Computed values

At the r²SCAN level, the (001) surface of Ti5C4O in Immm (15.2 Å film) shows a mean distance to the closest neighbouring atom of 2.077 Å, a distance between the top and bottom atomic planes of the slab of 13.65 Å and a minimum atomic pair distance r_min of 1.997 Å.

According to r²SCAN, the (110) surface of Nb2Te in C2/m (10.2 Å film) has a mean distance to the closest neighbouring atom of 2.724 Å, a distance between the top and bottom atomic planes of the slab of 10.05 Å and a minimum atomic pair distance r_min of 2.574 Å.

According to r²SCAN, tetragonal AgAl(100) surface in P4/mmm, tetragonal (10.0 Å film) has a mean distance to the closest neighbouring atom of 2.782 Å, a distance between the top and bottom atomic planes of the slab of 8.365 Å and a minimum atomic pair distance r_min of 2.751 Å.

At the PBEsol level, a (110) thin film of SrCaPtAu (about 8 Å thick, with Ag for the outermost Au) shows a mean distance to the closest neighbouring atom of 3.018 Å, a thickness between the outermost atoms of 5.511 Å and a substituent–host NN distance in the slab of 3.061 Å.

According to r2SCAN+rVV10, a nanosheet of orthorhombic MoSeTe in Imm2, orthorhombic (1 layer) has a mean distance to the closest neighbouring atom of 2.590 Å, a thickness between the outermost atoms of 3.635 Å, a lattice constant a of 3.421 Å and a unit-cell parameter b of 5.913 Å.

According to r²SCAN, the (110) surface of V4Fe5Al in P4/mmm (8.0 Å film) (remark: doubtful) has a mean distance to the closest neighbouring atom of 2.459 Å, a distance between the top and bottom atomic planes of the slab of 6.672 Å and a minimum atomic pair distance r_min of 2.414 Å.

At the PBEsol level, cubic VCrFeSi(110) surface in F-43m, cubic (6.0 Å film) shows a mean distance to the closest neighbouring atom of 2.378 Å, a distance between the top and bottom atomic planes of the slab of 4.178 Å and a minimum atomic pair distance r_min of 2.338 Å.

At the PBEsol level, tetragonal UPd₂Ge₂(100) surface in I4/mmm, tetragonal (8.2 Å film) (remark: not the ground state) shows a mean distance to the closest neighbouring atom of 2.560 Å, a distance between the top and bottom atomic planes of the slab of 6.551 Å and a minimum atomic pair distance r_min of 2.433 Å.

According to r²SCAN, the (100) surface of Pd4Au5 in I4/mmm (8.5 Å film) has a mean distance to the closest neighbouring atom of 2.771 Å, a distance between the top and bottom atomic planes of the slab of 7.085 Å and a minimum atomic pair distance r_min of 2.757 Å.

At the PBEsol level, a (10-10) thin film of Ni₆Zn₂Ge (about 12 Å thick (on the ordered crystal's own axes), with Pt for the outermost Ni) shows a mean distance to the closest neighbouring atom of 2.406 Å, a thickness between the outermost atoms of 10.29 Å and a substituent–host NN distance in the slab of 2.561 Å.

At the r²SCAN level, rhombohedral Ru₂Pt₃(10-11) surface in R-3m, rhombohedral (9.4 Å film) shows a mean distance to the closest neighbouring atom of 2.628 Å, a distance between the top and bottom atomic planes of the slab of 8.366 Å and a minimum atomic pair distance r_min of 2.527 Å.

At the r²SCAN level, orthorhombic Ba₃In₂Ge₂(100) surface in Immm, orthorhombic (6.7 Å film) shows a mean distance to the closest neighbouring atom of 3.023 Å, a distance between the top and bottom atomic planes of the slab of 4.744 Å and a minimum atomic pair distance r_min of 2.601 Å.

According to r²SCAN, hexagonal Y₃Cu₂In₃(10-10) surface in P-62m, hexagonal (6.5 Å film) has a mean distance to the closest neighbouring atom of 2.802 Å, a distance between the top and bottom atomic planes of the slab of 4.960 Å and a minimum atomic pair distance r_min of 2.694 Å.

According to r²SCAN, tetragonal WPd₄(001) surface in I4/m, tetragonal (3.8 Å film) has a mean distance to the closest neighbouring atom of 2.581 Å, a distance between the top and bottom atomic planes of the slab of 2.144 Å and a minimum atomic pair distance r_min of 2.581 Å.

At the r²SCAN level, rhombohedral Mg₃Au₂Ag₂(0001) surface in R-3m, rhombohedral (20.1 Å film) shows a mean distance to the closest neighbouring atom of 2.752 Å, a distance between the top and bottom atomic planes of the slab of 18.76 Å and a minimum atomic pair distance r_min of 2.691 Å.

At the PBEsol level, a (010) film of NiV2Se4 (about 8 Å thick, with Te for the outermost Se) shows a mean distance to the closest neighbouring atom of 2.391 Å, a thickness between the outermost atoms of 7.736 Å and a substituent–host NN distance in the slab of 2.502 Å.

According to r2SCAN+D3(BJ), a nanosheet of orthorhombic BiSbS₂I₂ in Pmn2₁, orthorhombic (2 layers) has a mean distance to the closest neighbouring atom of 2.743 Å, a thickness between the outermost atoms of 15.55 Å and an average spacing between neighboring layers of 8.593 Å.

At the r²SCAN level, the (0001) surface of Ti6Sn2O in P-3m1 (9.4 Å film) shows a mean distance to the closest neighbouring atom of 2.268 Å, a distance between the top and bottom atomic planes of the slab of 7.709 Å and a minimum atomic pair distance r_min of 2.075 Å.

According to r²SCAN, orthorhombic CdHg₂SeTe₂(010) surface in Cmc2₁, orthorhombic (11.7 Å film) has a mean distance to the closest neighbouring atom of 2.698 Å, a distance between the top and bottom atomic planes of the slab of 9.682 Å and a minimum atomic pair distance r_min of 2.552 Å.

At the r²SCAN level, orthorhombic Y₂Ge₅(100) surface in Pmmn, orthorhombic (9.7 Å film) shows a mean distance to the closest neighbouring atom of 2.635 Å, a distance between the top and bottom atomic planes of the slab of 8.115 Å and a minimum atomic pair distance r_min of 2.458 Å.

At the r²SCAN level, tetragonal BaAu₂GaAl(100) surface in I-4m2, tetragonal (8.9 Å film) shows a mean distance to the closest neighbouring atom of 2.751 Å, a distance between the top and bottom atomic planes of the slab of 6.627 Å and a minimum atomic pair distance r_min of 2.563 Å.

At the r2SCAN+D3(BJ) level, a nanosheet of triclinic WReTe₄ in P-1, triclinic (1 layer) shows a mean distance to the closest neighbouring atom of 2.693 Å, a thickness between the outermost atoms of 4.239 Å, a lattice constant a of 7.043 Å and a unit-cell parameter b of 7.124 Å.

According to HSE06, the (11-20) surface of Pb4SnSSe4 in R3m (4.3 Å film) has a mean distance to the closest neighbouring atom of 2.766 Å, a distance between the top and bottom atomic planes of the slab of 2.202 Å and a minimum atomic pair distance r_min of 2.632 Å.

At the r²SCAN level, hexagonal Mg₃Y₂Cu(10-10) surface in P6₃/mmc, hexagonal (5.1 Å film) shows a mean distance to the closest neighbouring atom of 3.008 Å, a distance between the top and bottom atomic planes of the slab of 3.612 Å and a minimum atomic pair distance r_min of 2.859 Å.

According to PBEsol, orthorhombic BaZn₂(110) surface in Imma, orthorhombic (8.4 Å film) has a mean distance to the closest neighbouring atom of 2.783 Å, a distance between the top and bottom atomic planes of the slab of 6.998 Å and a minimum atomic pair distance r_min of 2.553 Å.

At the r²SCAN level, hexagonal Nb₄C₂SiGe(11-20) surface in P-6m2, hexagonal (8.0 Å film) shows a mean distance to the closest neighbouring atom of 2.250 Å, a distance between the top and bottom atomic planes of the slab of 6.686 Å and a minimum atomic pair distance r_min of 2.070 Å.

According to PBEsol, tetragonal PtNi₄Cu₄(100) surface in I4/mmm, tetragonal (7.6 Å film) has a mean distance to the closest neighbouring atom of 2.443 Å, a distance between the top and bottom atomic planes of the slab of 6.130 Å and a minimum atomic pair distance r_min of 2.425 Å.

At the PBEsol level, a (110) film of Zr3NbPd2 (about 10 Å thick ({110} on the underlying cubic axes), with Cu for the outermost Pd) shows a mean distance to the closest neighbouring atom of 2.714 Å, a thickness between the outermost atoms of 7.222 Å and a substituent–host NN distance in the slab of 2.704 Å.

At the PBEsol level, monoclinic Ti₅CrN₆(010) surface in C2/m, monoclinic (8.9 Å film) (remark: not the ground state) shows a mean distance to the closest neighbouring atom of 2.025 Å, a distance between the top and bottom atomic planes of the slab of 7.381 Å and a minimum atomic pair distance r_min of 1.973 Å.

According to PBEsol, a (100) film of SrCuZnGe2 (about 9 Å thick (on the ordered crystal's own axes), with Ag for the outermost Zn) has a mean distance to the closest neighbouring atom of 2.612 Å, a thickness between the outermost atoms of 6.851 Å and a substituent–host NN distance in the slab of 2.600 Å.

At the PBEsol level, the (100) surface of CoTi2S4 in C2/m (5.5 Å film) shows a mean distance to the closest neighbouring atom of 2.213 Å, a distance between the top and bottom atomic planes of the slab of 4.614 Å and a minimum atomic pair distance r_min of 2.200 Å.

At the r²SCAN level, tetragonal Sc₂RuZn₂(101) surface in I4/mmm, tetragonal (9.4 Å film) shows a mean distance to the closest neighbouring atom of 2.613 Å, a distance between the top and bottom atomic planes of the slab of 8.890 Å and a minimum atomic pair distance r_min of 2.490 Å.